When the neutral V_{In} defect (site 2 of 2) in Sc3In2Al3N8 in No. 156 (48 atoms per supercell) is calculated with DFT-r2SCAN, the net μ_spin per cell is 3 Bohr magnetons and the maximum site-projected spin moment is 0.738 Bohr magnetons.